Simulation summary

PBEsol gives the point defect Zn<sub>Cu</sub> (next to 8 Al and 3 Ni) in trigonal Ni<sub>2</sub>Cu<sub>4</sub>Al<sub>9</sub> (P-3m1, #164) (substituted fraction x = 1/12) an average DOS within approximately ±0.4 eV of the Fermi level of 0.235 states/eV per atom.
r2SCAN predicts that Si substituting for C (site 2 of 4) in W2Mo5C7 (P-6m2) (4.76% Si) has an average DOS within approximately ±0.4 eV of the Fermi level of 0.218 states/eV per atom.
PBEsol+DMFT gives trigonal TaNbW<sub>4</sub> (P-3m1, #164) a largest long-lived d-shell local moment in the paramagnetic state of 0.057 Bohr magnetons, a maximum instantaneous local moment of a d shell of 1.700 Bohr magnetons and a quasiparticle mass enhancement of 1.015.
r2SCAN gives the point defect Sc<sub>Zr</sub> (7-fold site) in hexagonal Zr<sub>5</sub>InPb<sub>3</sub> (P6<sub>3</sub>/mcm, #193) (substituted fraction x = 1/20) an average DOS within approximately ±0.4 eV of the Fermi level of 0.669 states/eV per atom.
r2SCAN+D4 predicts that the point defect O<sub>i</sub><sup>×</sup> in monoclinic Mg<sub>2</sub>BrI<sub>3</sub> (Pm, #6) (24-atom supercell, elemental reference states) (remark: doubtful: it includes the strain energy of another functional's geometry) has a defect formation enthalpy ΔH<sub>f</sub> of -0.69 eV.
MS-PBEl gives the (10-11) surface of rhombohedral Ag<sub>2</sub>Cu<sub>3</sub> (R-3m, #166) (t<sub>film</sub> = 9.4 Å) a work function of 4.17 eV.
PBEsol gives the (110) surface of tetragonal V<sub>4</sub>MoMn<sub>5</sub> (P4/mmm, #123) (t<sub>film</sub> = 8.1 Å) a work function of 4.80 eV.
PET-OMAD-S (machine-learned potential) gives a neutral B interstitial in V5B2C (I4/mcm) (32-atom cell, from the pure elements) a defect formation enthalpy ΔH<sub>f</sub> of 0.66 eV.
MACE-MPA-0 (machine-learned potential) predicts that the (001) surface of orthorhombic BaPdZn<sub>2</sub> (Cmcm, #63) (t<sub>film</sub> = 15.1 Å) has a surface energy per unit area of 0.68 J/m².
PBEsol gives the point defect Nb<sub>Co</sub><sup>×</sup> in cubic NbCo<sub>4</sub>Ag (F-43m, #216) (24-site supercell) an average DOS within approximately ±0.4 eV of the Fermi level of 1.204 states/eV per atom, a spin polarisation in the vicinity of the Fermi level of -38.62 %, a total spin moment m<sub>s</sub> of the cell of 8.487 Bohr magnetons and a largest single-site spin moment (m<sub>max</sub>) of 0.916 Bohr magnetons.
r2SCAN gives the point defect Ni<sub>Fe</sub><sup>×</sup> (next to 6 Ni and 6 Pt) in tetragonal Fe<sub>3</sub>Pt<sub>4</sub>Ni<sub>5</sub> (P-4m2, #115) (48-atom supercell, elemental reference states) a defect formation enthalpy ΔH<sub>f</sub> of 0.64 eV.
LAK predicts that orthorhombic InGaAlN<sub>3</sub> (Imm2, #44) has a volume of 12.6 Å3/atom.